Calculated properties

| formula | symmetry | case | method | electronic DOS in a window of about ±0.4 eV centered on the Fermi energy [states/eV per atom] |
|---|---|---|---|---|
| Ca2Au4Zn3Sn | P-4m2 | neutral Ca-on-Zn antisite (5-fold site), 30-atom cell | BEEF-vdW | 0.400 |